First-principles data

| Crystal | Space group | Case | Functional | Remark | Result |
|---|---|---|---|---|---|
| a-SiO2 slab with 4.1 surface OH per nm² | - | reaction [C2F3O2]* + HfCl4 → Cl* + [C2F3O2]HfCl3 at a full inhibitor layer of CF3COOH (bound by CF3COOH + OH* → C2O2F3* + H2O; 3.4 per nm²), less one molecule per cell,, slab cell with a surface area of 1.45 nm² | rev-vdW-DF2//r2SCAN+rVV10 | not checked against measurements; one patch of a glass that a learned potential made; the slab has a lower form | transition-state energy (relative to the separated reactants) 0.52 eV; activation barrier (from the adsorbed state) 1.14 eV; reaction energy (from the separated reactants to the adsorbed products) -0.15 eV; reaction energy (from the separated reactants to the separated products) 0.20 eV |
| theta-aluminium oxide | - | migration of the H interstitial, path: the lowest for long-range travel along one line, charge -1 | HSE | not checked against measurements | migration barrier 1.29 eV; migration volume (positive if pressure raises the barrier) 0.4 Å³; slope of the migration barrier with tensile biaxial strain in the (001) plane -24 meV/%; slope of the migration barrier with tensile strain under uniaxial stress along [100] 99 meV/% |
| clean Cu(111) surface | - | tricarbonyl(2,3-dimethylbutadiene)ruthenium adsorbed on a full inhibitor layer of aniline (bound by aniline → C6H6N* + ½ H2; 5.4 per nm²), less one molecule per cell,, slab cell with a surface area of 1.48 nm² | transition-state theory on optB88-vdW//r2SCAN+rVV10 | not checked against measurements; with estimated vibrations | log10 of the rate constant of molecular desorption in s⁻¹ (150 °C) 11.8 |
| bare Mo(110) versus bare amorphous HfO2 | - | initial uptake of MoO2Cl2 after the inhibitor (dimethylamino)trimethylsilane (100 Pa; a layer with a one-molecule gap in each cell wherever it stays, which leaves bare HfO2 with none), partial pressure of the precursor: 10 Pa | transition-state theory on rev-vdW-DF2//r2SCAN+rVV10 (no better than guessing on published processes) | this method missed its lab check on sticking probabilities; first steps on ideal surfaces, not a film's selectivity; one patch of a glass that a learned potential made; this approach missed its lab check on selectivity; uptake on Mo(110) may be too high; uptake on bare HfO2 may be too high | log10 of the uptake rate on Mo(110) over that on bare HfO2 (250 °C) 0.0; log10 of the uptake rate on Mo(110) over that on bare HfO2 (400 °C) 0.0 |
| orthorhombic RhTaTe4 | #31 | r2SCAN-relaxed structure, a < b < c | LAK | without dispersion, so weakly bound layers or chains may lie too far apart; its Fermi surface is small, so slight doping could change this greatly | ballistic conductance per area (across the (001) plane) 0.0183 ×10¹⁵ S/m²; ballistic conductance per area (across the (100) plane) 0.0551 ×10¹⁵ S/m²; ballistic conductance per area (across the (010) plane) 0.0163 ×10¹⁵ S/m²; ballistic conductance per area (across the (110) plane) 0.0531 ×10¹⁵ S/m²; ballistic conductance per area (across the (101) plane) 0.0537 ×10¹⁵ S/m²; ballistic conductance per area (across the (011) plane) 0.0177 ×10¹⁵ S/m² |
| zinc-blende InP | F-43m | interstitial Al, in the growth that favours it most, with chemical potentials relative to the elements of -0.76 eV for Al | r2SCAN+rVV10 with HSE06 band edges | a lower state may be missing; an unsure finite-size correction; not checked against measurements | formation energy with Fermi level at valence band top (charge +3) 0.45 eV; formation energy with Fermi level in mid gap 2.57 eV |
| c-boron nitride | - | Cl_{i} | DD-RSH-CAM | this charge state isn't settled | distance from the Cl atom to its nearest neighbour, B (charge +2) 1.62 Å |
| short-circuited Ru(0001)/HfO2(111)/Ru(0001) capacitor with a polar Pca2_1 film | - | 6 cation layers, hexagonal close-packed Ru strained into lattice match with the film, sharp-interface monodomain model, P relative to Fm-3m fluorite | r2SCAN+rVV10 | not checked against measurements | out-of-plane electric field in the film (negative if it opposes the polarization) 1.4 MV/cm |
| the gas-phase dissociative ionization e⁻ + GaF2 → GaF + F⁺ + 2 e⁻ | - | - | CCSD(T)//ωB97X-D3(BJ) | not checked against measurements | thermochemical threshold energy at 0 K 20.22 eV |
| In2O3 in the amorphous state | - | O atom (neighbours In at 2.05 Å (which has 4 O), In at 2.12 Å (6 O), In at 2.20 Å (5 O); 2.12 Å from the defect) at an O vacancy (charge +2; the missing O was bonded to 4 In; nearest metals In at 2.2 Å, In at 2.5 Å, In at 2.9 Å, In at 3.0 Å and In at 3.6 Å), smeared by 1 eV, energy axis anchored to the peak position measured for ZnO | r2SCAN with half a core hole | not checked against measurements; a learned potential made the glass | peak cross-section of the O K-edge absorption (1st of 2 peaks) 1.26 Mb; peak cross-section of the O K-edge absorption (2nd of 2 peaks) 0.80 Mb |
| amorphous In-Zn-O with In:Zn = 1:5 | - | O atom (bonded to 4 Zn; 3.81 Å from the defect) at an O vacancy (charge +2; the missing O was bonded to 4 Zn; nearest metals Zn at 2.0 Å, Zn at 2.4 Å, Zn at 2.4 Å, Zn at 2.5 Å and Zn at 3.2 Å) | r²SCAN | such values missed their lab check; a learned potential made the glass; includes a lasting rearrangement of the glass | quadrupole coupling C_Q of ¹⁷O 2.12 MHz; field-gradient asymmetry η 0.29 |
| SiClN(C(CH3)(NCH3))(CH3)* → Me-amd* + SiCl* on the Si-terminated CoSi2(111) surface | - | Me-amd: N,N'-dimethylacetamidinate | rev-vdW-DF2 | this method missed its lab check | activation barrier from the adsorbed reactant 1.14 eV |
| SiMe2Cl2 adsorbed on Ir(111), with a quarter layer of O in fcc hollows (2×2) | - | non-dissociative adsorption, θ = 0.98 nm⁻² | r2SCAN+rVV10 | at best metastable, as a reacted form is lower in r2SCAN+rVV10 | deformation energy of the surface 0.05 eV; deformation energy of the adsorbate 0.10 eV; interaction energy of the deformed adsorbate and surface -1.01 eV; nonlocal dispersion term of the adsorption energy -0.51 eV |
| (-111) facet of monoclinic HfO2 hydroxylated to 2.3 terminal and 2.3 bridging OH sites per nm² | - | band of the bend of OH bonded to two Hf (the higher in wavenumber of 2 such; one mode per cell) at the reacting site before the step O-H* + SiMe2(NMe2)2 → O-SiMe2(NMe2)* + HNMe2, A_cell = 1.3 nm² | rev-vdW-DF2 | not checked against measurements | infrared intensity (per cell, field normal to the surface) 0.2 km/mol |
| Pt(111) clean surface | - | reaction RuCp2 → C10H9Ru* + H* (dissociative adsorption), lateral cell area of 1.07 nm² | RPBE//r2SCAN+rVV10 | not checked against measurements; its electronic state is in doubt | adsorption energy before reaction (negative if bound) 0.44 eV; reaction energy (from the separated reactants to the product) 0.73 eV; reaction energy (from the separated reactants to the product, at the best site found) 0.48 eV |
| gaseous GaMe2(OEt) | - | name: ethoxodimethylgallium | binary-encounter-Bethe (BEB) theory on Hartree-Fock orbitals with an ωB97M-V threshold | not checked against measurements | total electron-impact ionization cross section at 70 eV 15.5 Å²; total electron-impact ionization cross section at 100 eV 15.3 Å²; total electron-impact ionization cross section at 200 eV 12.5 Å²; total electron-impact ionization cross section at 500 eV 7.60 Å²; total electron-impact ionization cross section at 1000 eV 4.71 Å² |
| Ga2O3 in the amorphous state | - | Ga atom (neighbours O at 1.83, 1.86, 1.87 and 1.87 Å; nearest metal Ga at 2.78 Å; 4.01 Å from the defect) at an O vacancy (charge +1; the missing O was bonded to 3 Ga; nearest metals Ga at 1.7 Å, Ga at 2.0 Å, Ga at 2.3 Å, Ga at 3.1 Å and Ga at 3.6 Å) | HSE06 on r2SCAN geometries | a learned potential made the glass; this form is never the stable one in HSE06 | net s spin on the atom (in its PAW sphere) 0.004 electrons; net p spin on the atom (in its PAW sphere) 0.004 electrons; net d spin on the atom (in its PAW sphere) 0.000 electrons |
| amorphous Ta2O5 with 4.7 OH per nm² | - | reaction C4H10O3P* + H2O → BuPO3H2 + OH* at a full inhibitor layer of butylphosphonic acid (bound by BuPO3H2 + OH* → PC4H10O3* + H2O; 4.7 per nm²), 1.27 nm² cell | HSE06-D3(BJ)//r2SCAN+rVV10 | r2SCAN+rVV10 missed its lab check on layers' densities and losses; one patch of a glass that a learned potential made; the reference surface relaxed to a lower form; the slab has a lower form | reaction energy (from the separated reactants to the adsorbed products) -0.34 eV; reaction energy (from the separated reactants to the separated products) 1.58 eV; desorption energy of the gaseous product 1.92 eV |
| low-density non-crystalline InGaZnO4 (mass density 4.75 g/cm³) | - | O atom (bonded to 2 In, 1 Ga and 1 Zn; 3.13 Å from the defect) at an O vacancy (charge +2; the missing O was bonded to 2 In and 1 Zn; nearest metals In at 2.2 Å, Zn at 2.3 Å, In at 2.4 Å, Ga at 3.2 Å and In at 3.5 Å) | LAK on r2SCAN geometries | such values missed their lab check; a learned potential made the glass; includes a lasting rearrangement of the glass | quadrupole coupling C_Q of ¹⁷O 2.99 MHz |
| otherwise clean Ge(001)-2×1 in which the first atom's dimer partner is one C atom | - | reaction H* + H* → H2(g) (recombinative desorption) at neighbouring atoms of two dimers in one row (Ge-H and Ge-H), lateral cell area of 2.56 nm² | rev-vdW-DF2//r2SCAN+rVV10 | r2SCAN+rVV10 missed its lab check on barriers; a spin crossing wasn't calculated; its electronic state is in doubt | activation barrier 1.38 eV |
| the reaction Al(N(CH3)2)3Cl* → Al(N(CH3)2)2Cl* + N(CH3)2* on Al/Sc-terminated Al3Sc(111) | - | - | harmonic transition-state theory on RPBE//rev-vdW-DF2 | - | log10 of the forward rate constant in s⁻¹ (200 °C) 6.9; log10 of the forward rate constant in s⁻¹ (300 °C) 8.0; log10 of the forward rate constant in s⁻¹ (400 °C) 8.9; log10 of the backward rate constant in s⁻¹ (300 °C, per site at unit coverages) 3.2 |
| an isolated pair of neutral Mg and S atoms | - | lowest electronic state found, head-on collision, by centre-of-mass energy | scalar-relativistic PBE0 | not checked against measurements | distance of closest approach (at 1 eV) 1.673 Å; distance of closest approach (at 3 eV) 1.585 Å; distance of closest approach (at 10 eV) 1.399 Å; distance of closest approach (at 30 eV) 1.136 Å; distance of closest approach (at 100 eV) 0.825 Å; distance of closest approach (at 300 eV) 0.601 Å |
| planar-constrained layered hexagonal phase of GaN with 2.08% of the cations replaced by Be and 2.08% of the anions by O | - | zero stress, one Ga47BeN47O special quasirandom structure (SQS) | LDA | not checked against measurements | lattice constant a 3.267 Å; lattice constant c 4.692 Å |
| cell of 16 MgO formula units in the NaCl structure with 1 Be substituting for Mg | - | (001) film clamped to the lattice of NbN, space group Cm, pseudocubic axes a ≤ b | r2SCAN+rVV10 | not checked against measurements | lattice constant a 4.405 Å; lattice constant b 4.405 Å; lattice constant c 4.050 Å; volume per formula unit 19.65 Å³; largest deviation of a cell angle from 90° 0.3 degrees |